First-principles data

orthorhombic Ca2ZnP2 (Cmc2_1, no. 36), temp. 600 K / r²SCAN / phonon thermal conductivity (κph): 1.5 W/m·K / κ_lat without phonon-isotope scattering: 1.5 W/m·K / κL at 100 nm grain size: 1.3 W/m·K / phononic thermal diffusivity: 0.83 mm²/s / CV per unit volume: 1.85 MJ/(m³ K) / anharmonic linewidth/frequency (heat-capacity-weighted, %): 4.4
tetragonal NdZnSbO (P4/nmm, no. 129), temp. 600 K / r²SCAN / phonon thermal conductivity (κph): 1.7 W/m·K / κ_lat without phonon-isotope scattering: 1.7 W/m·K / κL at 100 nm grain size: 1.4 W/m·K / phononic thermal diffusivity: 0.88 mm²/s / CV per unit volume: 1.94 MJ/(m³ K) / anharmonic linewidth/frequency (heat-capacity-weighted, %): 5.7
orthorhombic Sr2AlSbTe5 (Cmc2_1, no. 36), temp. 300 K / r²SCAN+rVV10 / a-axis phonon thermal conductivity κph: 1.6 W/m·K / lattice thermal conductivity κl in the b direction: 0.52 W/m·K / c-axis phonon thermal conductivity kph: 0.69 W/m·K
monoclinic Ga2CrMoO6 (C2/c, no. 15), temp. 300 K / r²SCAN+U / a-axis phonon thermal conductivity κph: 20 W/m·K / lattice thermal conductivity κl in the b direction: 25 W/m·K / c-axis phonon thermal conductivity kph: 32 W/m·K
NaBa3RuO6 (R-3c), at 300 K / r²SCAN / phonon thermal conductivity (κph): 4.1 W/m·K / κ_lat without phonon-isotope scattering: 4.1 W/m·K / κL at 100 nm grain size: 2.7 W/m·K / phononic thermal diffusivity: 1.9 mm²/s / CV per unit volume: 2.20 MJ/(m³ K) / anharmonic linewidth/frequency (heat-capacity-weighted, %): 2.1
Cd3BeS4 (P-43m), at 300 K / r²SCAN / phonon thermal conductivity (κph): 7.8 W/m·K / κ_lat without phonon-isotope scattering: 8.1 W/m·K / κL at 100 nm grain size: 3.5 W/m·K / phononic thermal diffusivity: 4.7 mm²/s / CV per unit volume: 1.67 MJ/(m³ K) / anharmonic linewidth/frequency (heat-capacity-weighted, %): 1.4
perovskite CaHfS3, temp. 600 K / r²SCAN / phonon thermal conductivity (κph): 1.3 W/m·K / κ_lat without phonon-isotope scattering: 1.3 W/m·K / κL at 100 nm grain size: 1.1 W/m·K / phononic thermal diffusivity: 0.70 mm²/s / CV per unit volume: 1.85 MJ/(m³ K) / anharmonic linewidth/frequency (heat-capacity-weighted, %): 5.9
orthorhombic InAlS3 (Cmc2_1, no. 36), temp. 300 K / r²SCAN+rVV10 / phonon thermal conductivity (κph): 5.5 W/m·K / κ_lat without phonon-isotope scattering: 5.6 W/m·K / κL at 100 nm grain size: 2.9 W/m·K / phononic thermal diffusivity: 3.4 mm²/s / CV per unit volume: 1.63 MJ/(m³ K) / anharmonic linewidth/frequency (heat-capacity-weighted, %): 1.9
six-layer hexagonal BaRuO3, temp. 300 K / r²SCAN (remark: metallic, and in good metals electrons carry most of the heat; the lattice part leaves out scattering by electrons, so may be too high) / a-axis phonon thermal conductivity κph: 3.0 W/m·K / lattice thermal conductivity κl in the b direction: 3.0 W/m·K / c-axis phonon thermal conductivity kph: 2.5 W/m·K
monoclinic Y3SbO3 (C2/m, no. 12), temp. 300 K / r²SCAN / phonon thermal conductivity (κph): 2.3 W/m·K / κ_lat without phonon-isotope scattering: 2.4 W/m·K / κL at 100 nm grain size: 1.8 W/m·K / phononic thermal diffusivity: 1.2 mm²/s / CV per unit volume: 1.93 MJ/(m³ K) / anharmonic linewidth/frequency (heat-capacity-weighted, %): 4.2
hexagonal Ba5Os3O15Cl (P6_3cm, no. 185), temp. 300 K / r²SCAN / phonon thermal conductivity (κph): 0.88 W/m·K / κ_lat without phonon-isotope scattering: 0.90 W/m·K / κL at 100 nm grain size: 0.76 W/m·K / phononic thermal diffusivity: 0.46 mm²/s / CV per unit volume: 1.93 MJ/(m³ K) / anharmonic linewidth/frequency (heat-capacity-weighted, %): 3.2
orthorhombic Ba2AlSbSe5 (Cmc2_1, no. 36), temp. 300 K / r²SCAN+rVV10 / phonon thermal conductivity (κph): 0.81 W/m·K / κ_lat without phonon-isotope scattering: 0.82 W/m·K / κL at 100 nm grain size: 0.73 W/m·K / phononic thermal diffusivity: 0.60 mm²/s / CV per unit volume: 1.36 MJ/(m³ K) / anharmonic linewidth/frequency (heat-capacity-weighted, %): 5.5
Y3MnAlS7 (P63), at 300 K / r²SCAN / a-axis phonon thermal conductivity κph: 1.6 W/m·K / lattice thermal conductivity κl in the b direction: 1.6 W/m·K / c-axis phonon thermal conductivity kph: 2.4 W/m·K
As2Te5 (C2/m), at 600 K / r²SCAN+rVV10 (remark: metallic, and in good metals electrons carry most of the heat; the lattice part leaves out scattering by electrons, so may be too high) / phonon thermal conductivity (κph): 0.70 W/m·K / κ_lat without phonon-isotope scattering: 0.70 W/m·K / κL at 100 nm grain size: 0.63 W/m·K / phononic thermal diffusivity: 0.53 mm²/s / CV per unit volume: 1.32 MJ/(m³ K) / anharmonic linewidth/frequency (heat-capacity-weighted, %): 5.9
monoclinic Bi2NiZrO6 (P2_1/c, no. 14), temp. 300 K / r²SCAN+U / phonon thermal conductivity (κph): 1.6 W/m·K / κ_lat without phonon-isotope scattering: 1.6 W/m·K / κL at 100 nm grain size: 1.4 W/m·K / phononic thermal diffusivity: 0.59 mm²/s / CV per unit volume: 2.70 MJ/(m³ K) / anharmonic linewidth/frequency (heat-capacity-weighted, %): 5.9
orthorhombic Tl2SnO3 (Pnma, no. 62), temp. 300 K / r²SCAN / a-axis phonon thermal conductivity κph: 0.75 W/m·K / lattice thermal conductivity κl in the b direction: 3.2 W/m·K / c-axis phonon thermal conductivity kph: 0.45 W/m·K